Formula; Symmetry; Case; Functional; Remark; Result
Ag5In2Sn; Pmmm; Zn substituting for In, 25% Zn; MS0; -; DOS near EF (about ±0.4 eV) 0.298 states/eV per atom
YFe6Ga6; Immm, No. 71; neutral Ga vacancy (site 3 of 3), 26-atom cell; r2SCAN; -; "DOS near EF (about ±0.4 eV) 0.553 states/eV per atom; spin polarization near the Fermi level -17.56 %; net spin magnetization integrated over the cell 26.58 Bohr magnetons; largest on-site spin moment 2.575 Bohr magnetons"
Sc5CN4; I4/m, No. 87; -; rev-vdW-DF2; -; DOS near EF (about ±0.4 eV) 0.295 states/eV per atom
Hf3ZrC3N; Cm, No. 8; N-site S (next to 3 Hf and 3 Zr), 1 in 6; PBEsol; doubtful: it relaxed to a cell whose proportions differ from the given one's by over 8%; DOS near EF (about ±0.4 eV) 0.182 states/eV per atom
Hf3CN2; P4/mmm, No. 123; Hf-site Pb (next to 2 C and 4 N), 1 in 24; r2SCAN+SOC; -; DOS near EF (about ±0.4 eV) 0.241 states/eV per atom
Zr2GaN; P63/mmc; Hf substituting for Zr, 1 in 16; r2SCAN; -; DOS near EF (about ±0.4 eV) 0.344 states/eV per atom
Co2Pd7Ni5; P3m1; Au substituting for Ni (site 5 of 5), 20% Au; PBEsol; -; "DOS near EF (about ±0.4 eV) 1.381 states/eV per atom; spin polarization near the Fermi level -58.55 %; net spin magnetization integrated over the cell 8.65 Bohr magnetons; largest on-site spin moment 2.031 Bohr magnetons"
Pd13Tl9; P-3m1, No. 164; -; GAM; -; DOS near EF (about ±0.4 eV) 0.375 states/eV per atom
La2Rh4Ga3Al; P-4m2, No. 115; neutral antisite Rh on the Ga sublattice (5-fold site), 30-atom cell; HSE06; -; DOS near EF (about ±0.4 eV) 0.429 states/eV per atom
Hf4Co7Ge6; Im-3m, No. 229; Co-site Sb (6-fold site), 1 in 14; HLE17; -; DOS near EF (about ±0.4 eV) 0.757 states/eV per atom
Ag3Al4; R3, No. 146; neutral antisite Al on the Ag sublattice, 28-atom cell; r2SCAN; -; DOS near EF (about ±0.4 eV) 0.323 states/eV per atom
W3P; I-42m, No. 121; P-site Se, 12.5% Se; PBEsol; -; DOS near EF (about ±0.4 eV) 0.612 states/eV per atom
Cu3Sn; I4/mmm; neutral Sn vacancy, 32-atom cell; r2SCAN+D3(BJ)-ATM; doubtful; DOS near EF (about ±0.4 eV) 0.227 states/eV per atom
HfTiMoNi; P4mm, No. 99; neutral Ti vacancy, 32-atom cell; optPBE-vdW; -; DOS near EF (about ±0.4 eV) 0.918 states/eV per atom
SnPt4Se10; P-3m1; -; GFN1-xTB (tight binding); -; DOS near EF (about ±0.4 eV) 0.270 states/eV per atom
TiCrAl6; P4/mmm, No. 123; neutral Cr vacancy, 32-atom cell; SCAN; -; "DOS near EF (about ±0.4 eV) 0.341 states/eV per atom; spin polarization near the Fermi level -18.83 %; net spin magnetization integrated over the cell 5.04 Bohr magnetons; largest on-site spin moment 2.792 Bohr magnetons"